According to r²SCAN, Ba2CuO2Se (#123) has a Ba-projected mean phonon frequency of 102 cm^-1, a Cu-projected mean phonon frequency of 189 cm^-1, an O-projected mean phonon frequency of 313 cm^-1 and a Se-projected mean phonon frequency of 111 cm^-1. According to r²SCAN, Tb2Pd2Pb (P4/mbm) has a Tb-projected mean phonon frequency of 90 cm^-1, a Pd-projected mean phonon frequency of 101 cm^-1 and a Pb-projected mean phonon frequency of 69 cm^-1. At the r²SCAN level, Ba3AlHO4 (#62) shows a Ba-projected mean phonon frequency of 101 cm^-1, an Al-projected mean phonon frequency of 490 cm^-1, an O-projected mean phonon frequency of 358 cm^-1 and a H-projected mean phonon frequency of 695 cm^-1. At the r²SCAN level, η-TiNi3 (P63/mmc) shows a Ti-projected mean phonon frequency of 230 cm^-1 and a Ni-projected mean phonon frequency of 208 cm^-1. According to r²SCAN, layered antiperovskite Li7O2Br3 (#139) has a Li-projected mean phonon frequency of 326 cm^-1, an O-projected mean phonon frequency of 364 cm^-1 and a Br-projected mean phonon frequency of 97 cm^-1. According to r²SCAN, Na2HPO4·H2O (P-1) has a Na-projected mean phonon frequency of 187 cm^-1, a H-projected mean phonon frequency of 1688 cm^-1, a P-projected mean phonon frequency of 628 cm^-1 and an O-projected mean phonon frequency of 464 cm^-1. According to r²SCAN+U, iron metagermanate clinopyroxene (#15) has a Fe-projected mean phonon frequency of 201 cm^-1, a Ge-projected mean phonon frequency of 295 cm^-1 and an O-projected mean phonon frequency of 467 cm^-1. According to r²SCAN+U, CrTiF6 (chromium titanium fluoride) (#2) has a Cr-projected mean phonon frequency of 338 cm^-1, a Ti-projected mean phonon frequency of 316 cm^-1 and a F-projected mean phonon frequency of 306 cm^-1. According to r²SCAN, 6H-barium ruthenium trioxide has a phonon band center of 287 cm^-1, a TD derived from the average phonon frequency of 550 K, a maximum phonon gap width Δω_max of 26 cm^-1, a zero-point vibrational energy (ZPVE) of 53.3 meV per atom and an isochoric specific heat capacity (298 K) of 0.361 J/(g K). At the r²SCAN level, Mo2GaC MAX phase shows a Mo-projected mean phonon frequency of 186 cm^-1, a Ga-projected mean phonon frequency of 152 cm^-1 and a C-projected mean phonon frequency of 563 cm^-1. According to r²SCAN, NaCrSe2 (R-3m) has a Na-projected mean phonon frequency of 153 cm^-1, a Cr-projected mean phonon frequency of 217 cm^-1 and a Se-projected mean phonon frequency of 147 cm^-1. At the r²SCAN level, V4SiSe4S4 (#216) shows a phonon band center of 228 cm^-1, a TD derived from the average phonon frequency of 438 K, a maximum phonon gap width Δω_max of 42 cm^-1, a zero-point vibrational energy (ZPVE) of 42.4 meV per atom and an isochoric specific heat capacity (298 K) of 0.427 J/(g K). At the r²SCAN level, Zr5Sn3 intermetallic (#193) shows a Zr-projected mean phonon frequency of 154 cm^-1 and a Sn-projected mean phonon frequency of 141 cm^-1. According to r²SCAN+rVV10, BaCaZnBi2 intermetallic (#36) has a phonon band center of 100 cm^-1, a TD derived from the average phonon frequency of 192 K, a maximum phonon gap width Δω_max of 0 cm^-1, a zero-point vibrational energy (ZPVE) of 18.6 meV per atom and an isochoric specific heat capacity (298 K) of 0.184 J/(g K). At the r²SCAN level, ThAgPO (#129) shows a phonon band center of 206 cm^-1, a TD derived from the average phonon frequency of 395 K, a maximum phonon gap width Δω_max of 0 cm^-1, a zero-point vibrational energy (ZPVE) of 38.3 meV per atom and an isochoric specific heat capacity (298 K) of 0.233 J/(g K). At the r²SCAN level, Rb3MnH5 (rubidium manganese hydride) (#140) shows a Rb-projected mean phonon frequency of 65 cm^-1, a Mn-projected mean phonon frequency of 130 cm^-1 and a H-projected mean phonon frequency of 715 cm^-1.